{"compound": "Ni12Pr2P7", "space_group": "P-6", "method": "r2SCAN", "resistivity–mean free path product along the worst axis [×10⁻¹⁶ Ω m²]": 56.4}
{"compound": "InSr11Sb9", "space_group": "Iba2", "method": "r2SCAN+rVV10", "mean Bader atomic volume of strontium [Å3]": 21.5, "mean Bader atomic volume of indium [Å3]": 27.1, "mean Bader atomic volume of antimony [Å3]": 50.3}
{"compound": "Zn3AuCa4", "space_group": "Pmm2", "method": "r2SCAN", "spectral reflectance R(λ) at 450 nm [%]": 59, "spectral reflectance R(λ) at 550 nm [%]": 67, "spectral reflectance R(λ) at 633 nm [%]": 76, "spectral reflectance R(λ) at 650 nm [%]": 76}
{"compound": "pyrochlore-type TcPbO3", "method": "r2SCAN", "magnitude of the Tc spin magnetic moment with spin-orbit coupling [μB]": 1.44, "total spin magnetic moment with spin-orbit coupling [μB per formula unit]": 2.50}
{"compound": "NiCo3Ti6", "space_group": "P21/m", "method": "r2SCAN", "mean atomic volume [Å^3/atom]": 14}
{"compound": "TiGdSbO6", "space_group": "P312", "method": "r2SCAN", "m_e* [mₑ]": 1.20}
{"compound": "RuGaSr2O6", "space_group": "Fm-3m", "method": "r2SCAN", "mean atomic volume [Å^3/atom]": 12}
{"compound": "Ba2RhPdIn6", "space_group": "Immm", "method": "r2SCAN", "spectral reflectance R(λ) at 450 nm [%]": 57, "spectral reflectance R(λ) at 550 nm [%]": 61, "spectral reflectance R(λ) at 633 nm [%]": 63, "spectral reflectance R(λ) at 650 nm [%]": 62}
{"compound": "Rh2YLaB2N2", "space_group": "P4mm", "method": "r2SCAN", "bare Drude plasma energy [eV]": 3.97, "minimum Drude plasma frequency over polarization directions [eV]": 3.81, "energy of the lowest-lying plasmon [eV]": 12.89, "percentage of solar radiation absorbed by an opaque slab [%]": 56, "visible light transmission (VLT) through a 10 nm film [%]": 33, "width of the hyperbolic frequency range [eV]": 0.00}
{"compound": "YbFeO2H2Cl2", "space_group": "Cm", "method": "r2SCAN+U+rVV10", "magnetic polarization J [T]": 0.41, "DOS spin polarization at E_F [%]": -99}
{"compound": "Ga2Au2Ag5", "space_group": "C2/m", "method": "r2SCAN", "400–700 nm absorption cross section per volume of a sphere in water in the small-particle limit [μm²/μm³]": 25, "700–1350 nm absorption cross section per volume of a sphere in water in the small-particle limit [μm²/μm³]": 2.4}
{"compound": "Ir4Sr7O15", "space_group": "P21", "method": "r2SCAN", "K/G": 2.18, "longitudinal sound velocity v_L [km s⁻¹]": 5.13, "transverse speed of sound [km s⁻¹]": 2.74, "average elastic wave velocity v_m [km s⁻¹]": 3.06, "Debye temperature [K]": 379, "minimum lattice thermal conductivity [W/m·K]": 1.0}
{"compound": "Ti3S4", "space_group": "C2/m", "method": "r2SCAN", "occupation n_3d per Ti atom": 2.8, "centroid of the occupied Ti 3d PDOS (E_F = 0) [eV]": -2.81, "occupation n_3p per S atom": 4.6, "centroid of the occupied S 3p PDOS (E_F = 0) [eV]": -4.48}
{"compound": "TiOs3Be8", "space_group": "P3m1", "method": "r2SCAN", "L*": 79, "a* (CIELAB colour)": -1, "yellowness (b*)": 0.00, "C* (CIELAB color)": 1}
{"compound": "Fe6MnGe6", "space_group": "Immm", "method": "r2SCAN", "occupation n_3d per Mn atom": 5.6, "centroid of the occupied Mn 3d PDOS (E_F = 0) [eV]": -3.40, "occupation n_3d per Fe atom": 6.8, "centroid of the occupied Fe 3d PDOS (E_F = 0) [eV]": -2.92, "occupation n_4s per Ge atom": 1.5, "centroid of the occupied Ge 4s PDOS (E_F = 0) [eV]": -9.38}
{"compound": "ZnRhMg", "space_group": "Amm2", "method": "r2SCAN", "width of the hyperbolic frequency range [eV]": 0.00, "mean imaginary dielectric constant ε₂ due to interband transitions at wavelengths of 800 to 2500 nm": 28}
{"compound": "In2Ga4O9", "space_group": "P-3c1", "method": "r2SCAN + spin-orbit coupling", "band gap E_g including spin-orbit coupling (r2SCAN) [eV]": 2.70}
{"compound": "Ni4NaS2", "space_group": "Cmmm", "method": "r2SCAN", "minimum Ni–S interatomic distance [Å]": 2.20, "minimum Na–S interatomic distance [Å]": 3.06}
{"compound": "NpAc2O5", "space_group": "C2/c", "method": "r2SCAN+U", "magnetic moment on the neptunium atom [μB]": 2.58}
{"compound": "InNbRu2", "space_group": "P4/mmm", "method": "r2SCAN", "L*": 81, "a* (CIELAB colour)": -2, "yellowness (b*)": 3, "C* (CIELAB color)": 4}
{"compound": "InSe3", "space_group": "P1", "method": "r2SCAN + spin-orbit coupling", "spin splitting of the valence band [meV]": 11, "valence-band linear Rashba/Dresselhaus spin-splitting coefficient [eV Å]": 0.13, "conduction-band spin splitting [meV]": 34}
{"compound": "chalcopyrite SnMgAs2", "space_group": "I-42d", "method": "r2SCAN+rVV10", "electron effective mass in the ab plane [mₑ]": 0.10, "m_e* along c [mₑ]": 0.10}
{"compound": "Ba2O2F2", "space_group": "C2/m", "method": "r2SCAN", "⟨q_Bader⟩(Ba) [e]": 1.66, "⟨q_Bader⟩(O) [e]": -0.80, "⟨q_Bader⟩(F) [e]": -0.86}
{"compound": "ordered MgIn0.8Ga0.2", "space_group": "P4/mmm", "method": "r2SCAN", "ε″ (interband, 0.5 eV)": 19, "ε″ (interband, 0.75 eV)": 17, "ε″ (interband, 1 eV)": 14, "ε″ (interband, 1.25 eV)": 34, "ε″ (interband, 1.5 eV)": 13, "ε″ (interband, 2 eV)": 32}